Simulation summary

TiV3N4 (Pm-3m)
functional: LDA
remark: doubtful: the cell and its end members may not have kept one structure
energy of mixing from TiN and VN in the Fm-3m structure: 4.668 meV/atom